| Compound | System | Functional | Remark | Initial-state Ga 1s core-level binding energy shift relative to the Ga average in the defect-free film [eV] | ΔE_B(Ga 1s, initial state) with respect to the same site in the defect-free cell [eV] |
|---|---|---|---|---|---|
| amorphous InGaZnO4 of low density (5.53 g/cm³) | Ga atom (bonded to 4 O; 2.88 Å from the defect) at an O vacancy holding one H (charge +1; as H on metal; the missing O was bonded to 2 In and 1 Ga; nearest metals In at 2.1 Å, In at 2.2 Å, Ga at 2.9 Å, Zn at 3.8 Å and Zn at 4.1 Å) | r2SCAN | not checked against measurements; a learned potential made the glass; without the cell's charged background, about 0.2 eV higher per unit of positive charge; with the core hole its sign may differ | 0.10 | -0.11 |